Simulation summary

Task: estimate the HSE06 fit to orders result for AlVO3 (space group #148) (transition: Néel).
Answer: mean-field Néel temperature by the fit to orders in HSE06 160 K, Curie-Weiss temperature by the fit to orders in HSE06 -204 K, magnon bandwidth by the fit to orders in HSE06 40 meV and magnon speed by the fit to orders in HSE06 14.8 km/s

Q: What does HSE06 fit to orders give for CuMnVO4 (space group #63) (transition: Néel)?
A: The mean-field Néel temperature by the fit to orders in HSE06 is 50 K, the Curie-Weiss temperature by the fit to orders in HSE06 is -42 K, the magnon bandwidth by the fit to orders in HSE06 is 5 meV and the magnon speed by the fit to orders in HSE06 is 2.08 km/s.

Task: estimate the HSE06 fit to orders result for ferrous pseudobrookite (FeTi2O5) (transition: Néel).
Answer: mean-field Néel temperature by the fit to orders in HSE06 63 K and Curie-Weiss temperature by the fit to orders in HSE06 -54 K

Task: estimate the HSE06 fit to orders result for zircon-type GdVO4 (transition: Néel).
Answer: mean-field Néel temperature by the fit to orders in HSE06 3 K, Curie-Weiss temperature by the fit to orders in HSE06 -3 K, magnon bandwidth by the fit to orders in HSE06 0.000 meV and magnon speed by the fit to orders in HSE06 0.1 km/s